Calculated properties

Crystal, System, Theory, Remark, "E_act, measured from the start of the reaction coordinate [eV]"
amorphous InGaZnO4 with 6.9×10¹⁴ OH/cm², "reaction O-H* + O-BCl2* → (O)2BCl* + HCl (later ligand exchange; following O-H* + BCl3 → O-BCl2* + HCl; the grafted B is bonded to one O and one OH of the surface), 1.16 nm² cell", RPBE//r²SCAN+rVV10, r2SCAN+rVV10 missed its lab check on barriers; a higher saddle may lie on the way; no saddle was found; one patch of a glass that a learned potential made, 0.80